Computed values

At the PBEsol on r2SCAN geometries level, the Al primary knock-on atom (PKA) in aluminium fluoride (176-atom α-AlF3 supercell at 0 K, 6-fold F-coordinated recoil atom, v ∥ [-0.73 1 -0.27 0.68], 43° to the nearest bond, b = 0.8 Å for the F atom 3.6 Å ahead, one trajectory, T_recoil = 29.7 eV) (remark: not checked against measurements) shows an energy stored in the relaxed damage of 6.22 eV.
At the RPBE on r2SCAN geometries level, the Ga primary knock-on atom (PKA) in ordered In0.5Ga0.5As (CuAu-type ordered zincblende, As_4 first-neighbour shell, 144 atoms, T = 0 K, direction [-0.41 -1 -0.02] at 41° to the closest bond, passing 1.3 Å from the As atom 4.7 Å ahead, one MD run with a 24.8 eV recoil) (remark: not checked against measurements) shows an energy stored in the relaxed damage of 4.29 eV.